Calculated properties

Formula	System	Theory	Remark	Static sublimation energy (no vibrations) [kJ/mol]	Sublimation enthalpy at 298 K (estimated as the static energy minus 2RT) [kJ/mol]
solid Fe(C5H4Br)(C5H5) (C5H4Br has SMILES Brc1ccc[cH-]1)	molecular solid, P21/c, 8 f.u. per primitive cell	r²SCAN+rVV10//rev-vdW-DF2	the same calculation in rev-vdW-DF2 missed its lab check on differences between like compounds	91.7	86.8